Calculated properties

An Er-for-Al substitution (Er_Al) in aluminum(III) oxide [Pbcn] (1 in 16) was studied in DFT-PBEsol, where its net spin moment of the cell equals 3 μB and its largest spin moment on one atom equals 2.859 μB. Within DFT-r2SCAN, a (10-10) slab of Ca2PbBr6 [P-31m] (6.3 Å film) is found to have an ionization potential of 6.46 eV. Within DFT-r2SCAN, a (100) slab of Ti2Mo2N3 [I4/mmm] (4.2 Å film) is found to have a density of states within about 0.2 eV of the Fermi level of 0.676 states/eV per atom. MnCoGa [I4mm] was studied in PET-OMat-S (machine-learned potential), where its bulk modulus equals 132 GPa.